First-principles data

| compound | symmetry | system | method | remark | E$_{vac}$ − E$_F$ [eV] |
|---|---|---|---|---|---|
| YNi$_4$As$_2$ | #136 | (001) facet, thickness t = 3.7 Å | SOGGA | - | 4.14 |
| lithium hexachloroiridate(IV) | R-3, no. 148 | isolated sheet, 1 monolayer | rMS-RPBEl | - | 6.80 |
| ScAuSi | #187 | (11$\bar{2}$0) facet, thickness t = 8.4 Å | r2SCAN | - | 4.29 |
| Sc$_3$Se$_2$S | #71 | (100) facet, thickness t = 7.5 Å | HSE06 | - | 3.07 |
| Cr$_2$CoB$_2$ | #127 | (101) facet, thickness t = 6.5 Å | HISS | doubtful | 3.80 |
| Pd$_4$Au$_3$Al | #139 | (100) facet, thickness t = 4.1 Å | HSE06 | - | 5.14 |
| NbPd$_8$ | #139 | (100) facet, thickness t = 4.1 Å | HSE06 | - | 4.39 |
| Rh$_5$Cu | #123 | (101) facet, thickness t = 10.4 Å | PBEsol | - | 4.80 |
| CaLaNi$_4$Ge$_2$ | #187 | (11$\bar{2}$0) facet, thickness t = 10.2 Å | r2SCAN+rVV10 | - | 3.66 |
| Ir6Al2B | Fm-3m | (111) surface, 9.1 Å film | r2SCAN+rVV10 | - | 5.48 |
| Mg$_2$Rh$_2$Al | #127 | (100) facet, thickness t = 9.4 Å | HSE06 | - | 3.49 |
| LaAg2Al2 | P4/nmm | (100) surface, 8.8 Å film | r2SCAN+D3(BJ)-ATM | - | 3.83 |
| Y$_3$NiIn$_3$Sn$_2$ | #189 | (10$\bar{1}$0) facet, thickness t = 19.5 Å | PBEsol | - | 3.51 |
| Sc$_2$SnN | #166 | (11$\bar{2}$0) facet, thickness t = 9.8 Å | optB88-vdW | - | 3.25 |
| In3Se4 | C2/m | (010) surface, 9.9 Å film | LDA | - | 4.80 |
| MoTe$_2$ (molybdenum ditelluride) | - | aluminum substitutional on molybdenum in a sheet, Al doping level: 25% | PBEsol | doubtful | 4.70 |